First-principles data

Compound & Space group & System & expt. & Theory & Remark & Result \\
\hline
TlIO4 & I4_1/a & (001) facet, thickness t = 12.6 Å & - & r²SCAN+SOC & - & ionization potential 7.55 eV \\
chalcopyrite CuInSe2 & - & Sb atom occupying an In lattice site, 1-in-8 replacement & undoped CuInSe2 (chalcopyrite, I-42d): band gap 1.04 eV & r²SCAN0 & - & calculated largest gap near E_F 1.228 eV; calculated energy gap between occupied and unoccupied states 1.228 eV \\
TaPd5Zn4 & P4/mmm & neutral Ta vacancy, 40-atom cell & - & DFT-r2SCAN & - & largest host-atom relaxation distance 0.116 angstrom \\
Hf3Ti3Ge2Si & P31m & neutral antisite Ge on the Ti sublattice, supercell size: 27 atoms & - & r²SCAN+SOC & - & average DOS within approximately ±0.4 eV of the Fermi level 0.534 states/eV per atom \\
Mg3Rh3In & R-3m & Ir substituting for Rh, 1 in 12 & - & DFT-HSE06 & - & average DOS within approximately ±0.4 eV of the Fermi level 0.220 states/eV per atom \\
CdZn4Se2Te3 & Cm & P atom occupying a Te lattice site (next to 3 Cd and 1 Zn), 1-in-9 replacement & - & r²SCAN+rVV10 & doubtful: the moment doesn't fit the electron count, so bands are partly filled on this k-mesh & total magnetization of the cell 0.553 μ_B; largest local magnetic moment (spin contribution) 0.109 μ_B \\
YPo & Fm-3m & (001) facet, thickness t = 9.4 Å & - & DFT-HSE06 & - & calculated electronic band gap 0.00 eV \\
Li5NBr2 & Immm & (010) facet, thickness t = 14.9 Å & - & DFT-HSE06 & - & ionization potential 3.61 eV \\
ZrAuAl2 & P4/mmm & - & - & DFT-r2SCAN & - & lattice parameter a 4.177 angstrom; cell length c 3.984 angstrom \\
TmPd2Si2 & I4/mmm & (100) surface, 6.1 Å film & - & DFT-PBEsol & - & average DOS within approximately ±0.2 eV of the Fermi level 2.329 states/eV per atom; spin polarization near the Fermi level -66.50 %; largest local magnetic moment (spin contribution) 1.381 μ_B \\
PdFeOTe & P4/nmm & (101) facet, thickness t = 3.5 Å & - & DFT-r2SCAN & doubtful: the cells may differ in a second way, such as a distortion that only some of them made, so their differences needn't come from the stated change & average DOS within approximately ±0.2 eV of the Fermi level 0.557 states/eV per atom; spin polarization near the Fermi level -28.48 %; largest local magnetic moment (spin contribution) 3.235 μ_B \\
Ta2Nb2AsP7 & P1 & - & - & PET-OMat-S (machine-learned potential) & - & enthalpy of formation -0.60 eV atom⁻¹ \\
MgCd3Zn2Se6 & P3m1 & neutral antisite Zn on the Cd sublattice (site 1 of 3), 48-atom supercell, elemental reference states & - & DFT-HSE06 & - & formation enthalpy -0.20 eV \\
La2CoAlO6 & R-3 & (11-20) facet, thickness t = 5.4 Å & - & HISS & - & EA 3.69 eV \\
Na3Sr3Sb2Bi & P-62m & (10-10) facet, thickness t = 14.2 Å & - & r²SCAN+D4 & - & EA 2.11 eV \\
La3Ga3Al8 & Immm & Pb atom occupying a Ga lattice site (12-fold site), 1-in-9 replacement & - & DFT-HSE06 & - & average DOS within approximately ±0.4 eV of the Fermi level 0.295 states/eV per atom \\